First-principles data

Compound, Space group, Theory, Remark, Reciprocal of the direction-averaged inverse hole effective mass [m₀]
RbPbSbBr2Cl4, No. 5, r2SCAN, doubtful, 3.250
Zn2SeTe, I-42d, r2SCAN+D3(BJ)+SOC, -, 0.260